Computed values

According to r2SCAN+rVV10, initially bare (100)-oriented MgO after a surface uptake of 11.4 × 10¹⁴ HBr/cm² (simulation cell with a 1.41 nm² cross-section parallel to the surface) (remark: a rebuilt layer, which a real surface needn't reach) has a mean Bader charge before the modification (surface O bonded to 1 H of the added atoms) of -1.74 e, a mean Bader charge after the modification (surface O bonded to 1 H of the added atoms) of -1.53 e, a mean length of the intact back bonds to Mg before the modification (surface O bonded to 1 H of the added atoms) of 2.104 Å and a mean length of the intact back bonds to Mg after the modification (surface O bonded to 1 H of the added atoms) of 2.111 Å. At the r2SCAN+rVV10 level, initially bare Mo(110), after adsorbing 14.3 S per nm² (0.84 nm² cell) (remark: a rebuilt layer, which a real surface needn't reach) shows a mean Bader charge before the modification (surface Mo bonded to 1 S of the added atoms) of 0.07 e, a mean Bader charge after the modification (surface Mo bonded to 1 S of the added atoms) of 0.13 e, a mean length of the intact back bonds to Mo before the modification (surface Mo bonded to 1 S of the added atoms) of 2.710 Å and a mean length of the intact back bonds to Mo after the modification (surface Mo bonded to 1 S of the added atoms) of 2.754 Å. According to r2SCAN+rVV10, AlN(10-10), with one F on each top Al and one H on each top N, after replacing 4.3 N per nm² by 3 F each (0.93 nm² cell) (remark: a rebuilt layer, which a real surface needn't reach) has a mean Bader charge before the modification (lifted surface Al bonded to 2 F of the added atoms) of 2.51 e, a mean Bader charge after the modification (lifted surface Al bonded to 2 F of the added atoms) of 2.62 e, a mean length of the intact back bonds to N before the modification (lifted surface Al bonded to 2 F of the added atoms) of 1.883 Å and a mean length of the intact back bonds to N after the modification (lifted surface Al bonded to 2 F of the added atoms) of 1.955 Å. According to r2SCAN+rVV10, H/Al(110) with 2.2 H atoms nm⁻² adsorbed on the originally clean surface (simulation cell with a 0.90 nm² cross-section parallel to the surface) has a mean Bader charge before the modification (surface Al bonded to 1 H of the added atoms) of -0.07 e, a mean Bader charge after the modification (surface Al bonded to 1 H of the added atoms) of 0.82 e, a mean length of the intact back bonds to Al before the modification (surface Al bonded to 1 H of the added atoms) of 2.789 Å and a mean length of the intact back bonds to Al after the modification (surface Al bonded to 1 H of the added atoms) of 2.846 Å. At the r2SCAN+rVV10 level, 4H-SiC(0001), with one H on each top Si atom, after adsorbing 3.1 HCl per nm² (simulation cell with a 0.98 nm² cross-section parallel to the surface) (remark: a rebuilt layer, which a real surface needn't reach; on the hexagonally stacked one of this polytype's two terraces) shows a mean Bader charge before the modification (lifted surface Si bonded to 1 Cl and 1 H of the added atoms) of 2.87 e, a mean Bader charge after the modification (lifted surface Si bonded to 1 Cl and 1 H of the added atoms) of 2.86 e, a mean length of the intact back bonds to C before the modification (lifted surface Si bonded to 1 Cl and 1 H of the added atoms) of 1.879 Å and a mean length of the intact back bonds to C after the modification (lifted surface Si bonded to 1 Cl and 1 H of the added atoms) of 1.891 Å. According to r2SCAN+rVV10, a rearranged form of hydroxylated hexagonal La2O3(0001), with OH, after replacing 0.8 OH per nm² by Cl (1.20 nm² cell) has a mean Bader charge before the modification (surface La bonded to 1 Cl of the added atoms) of 2.17 e, a mean Bader charge after the modification (surface La bonded to 1 Cl of the added atoms) of 2.14 e, a mean length of the intact back bonds to O before the modification (surface La bonded to 1 Cl of the added atoms) of 2.511 Å and a mean length of the intact back bonds to O after the modification (surface La bonded to 1 Cl of the added atoms) of 2.489 Å. At the r2SCAN+rVV10 level, β-Si3N4(0001) with 6.0 NH2 and 6.0 NH per nm², after replacing 4.0 NH2 per nm² by Cl (1.50 nm² cell) shows a mean Bader charge before the modification (surface Si bonded to 1 Cl of the added atoms) of 3.22 e, a mean Bader charge after the modification (surface Si bonded to 1 Cl of the added atoms) of 3.18 e, a mean length of the intact back bonds to N before the modification (surface Si bonded to 1 Cl of the added atoms) of 1.723 Å and a mean length of the intact back bonds to N after the modification (surface Si bonded to 1 Cl of the added atoms) of 1.708 Å. At the r2SCAN+rVV10 level, initially bare a-HfO2 with 15.1 HCl adsorbed per nm² (simulation cell with a 1.20 nm² cross-section parallel to the surface) (remark: a rebuilt layer, which a real surface needn't reach; one patch of a glass that a learned potential made) shows a mean Bader charge before the modification (lifted surface Hf bonded to 5 Cl of the added atoms) of 2.66 e, a mean Bader charge after the modification (lifted surface Hf bonded to 5 Cl of the added atoms) of 2.55 e, a mean length of the intact back bonds to O before the modification (lifted surface Hf bonded to 5 Cl of the added atoms) of 2.071 Å and a mean length of the intact back bonds to O after the modification (lifted surface Hf bonded to 5 Cl of the added atoms) of 2.138 Å. According to r2SCAN+rVV10, initially bare Ag(100), after adsorbing 0.8 Cl per nm² (1.33 nm² cell) has a mean Bader charge before the modification (surface Ag bonded to 1 Cl of the added atoms) of -0.02 e, a mean Bader charge after the modification (surface Ag bonded to 1 Cl of the added atoms) of 0.11 e, a mean length of the intact back bonds to Ag before the modification (surface Ag bonded to 1 Cl of the added atoms) of 2.870 Å and a mean length of the intact back bonds to Ag after the modification (surface Ag bonded to 1 Cl of the added atoms) of 2.893 Å. According to r2SCAN+rVV10, a rearranged form of amorphous SiO2 with OH, after replacing 4.1 OH per nm² by F (1.45 nm² cell) (remark: a rebuilt layer, which a real surface needn't reach; one patch of a glass that a learned potential made) has a mean Bader charge before the modification (surface Si bonded to 1 F of the added atoms) of 3.35 e, a mean Bader charge after the modification (surface Si bonded to 1 F of the added atoms) of 3.37 e, a mean length of the intact back bonds to O before the modification (surface Si bonded to 1 F of the added atoms) of 1.627 Å and a mean length of the intact back bonds to O after the modification (surface Si bonded to 1 F of the added atoms) of 1.615 Å. According to r2SCAN+rVV10, a slab of GaN(0001) passivated with OH on ¾ of its uppermost Ga atoms and H2O on the remaining ¼, at an added HF coverage of 5.7 per nm² (simulation cell with a 1.05 nm² cross-section parallel to the surface) (remark: a rebuilt layer, which a real surface needn't reach; the polar slab has an unscreened field; the starting surface has a lower form) has a mean Bader charge before the modification (surface N bonded to 1 H of the added atoms) of -1.66 e, a mean Bader charge after the modification (surface N bonded to 1 H of the added atoms) of -1.51 e, a mean length of the intact back bonds to Ga before the modification (surface N bonded to 1 H of the added atoms) of 1.936 Å and a mean length of the intact back bonds to Ga after the modification (surface N bonded to 1 H of the added atoms) of 1.942 Å. At the r2SCAN+rVV10 level, the initially bare anatase TiO2(101) surface at an adsorbed HF coverage of 5.2 nm⁻² (simulation cell with a 1.16 nm² cross-section parallel to the surface) shows a mean Bader charge before the modification (surface O bonded to 1 H of the added atoms) of -1.04 e, a mean Bader charge after the modification (surface O bonded to 1 H of the added atoms) of -1.23 e, a mean length of the intact back bonds to Ti before the modification (surface O bonded to 1 H of the added atoms) of 1.829 Å and a mean length of the intact back bonds to Ti after the modification (surface O bonded to 1 H of the added atoms) of 1.994 Å.